{"compound": "Ti₆PdSn", "space_group": "R3̄, No. 148", "method": "optB86b-vdW", "electronic DOS in a window of about ±0.4 eV centered on the Fermi energy [states/eV per atom]": 1.272}
{"compound": "Pd₈SbP₂", "space_group": "C2/m, No. 12", "system": "biaxial ε∥ = +1.5%, (100) plane", "method": "HSE", "electronic DOS in a window of about ±0.4 eV centered on the Fermi energy [states/eV per atom]": 0.306}
{"compound": "Pt₄CoCuAl₆", "space_group": "I4/mmm, No. 139", "method": "DFT-LDA", "electronic DOS in a window of about ±0.4 eV centered on the Fermi energy [states/eV per atom]": 0.356}
{"compound": "Hf₃O₅", "space_group": "C2/c, No. 15", "system": "lattice parameters set to Ti₃O₅ values", "method": "r²SCAN-L", "remark": "doubtful: the average over energy may be far from the value at the Fermi level itself, and can even change the other way", "electronic DOS in a window of about ±0.4 eV centered on the Fermi energy [states/eV per atom]": 0.263}